DFT results

formula; case; method; remark; result
α-phase Al2O3(0001) surface after hydroxylation, with an areal density of bridging OH of 15.3 nm⁻²; "reaction O-H* + O-MoF5* → (O)2MoF4* + HF (later ligand exchange; following O-H* + MoF6 → O-MoF5* + HF; the grafted Mo is bonded to one O of the surface), 1.37 nm² cell"; HSE06-D3(BJ)//r2SCAN+rVV10; not checked against measurements; "overall reaction energy, products separated 1.10 eV; reaction energy to the separated products at the best site found 0.59 eV; energy of reaction to the adsorbed products (desorption not included) 0.47 eV; desorption energy of the gaseous product 0.62 eV"
interstitial H near the interface of SiO2 on 4H-SiC(1-100); 1.8 Å into the amorphous SiO2 from interface 1, bonded to 1 O at charge +1, bonded to 1 O at charge -1; HSE06; one site in one model; "net magnetic moment (spin only) in charge state +1 0.00 μB; length of the shortest bond formed by the H atom, with O, charge state +1 0.999 Å; intrinsic atomic orbital charge, H atom, q = +1 0.40 e"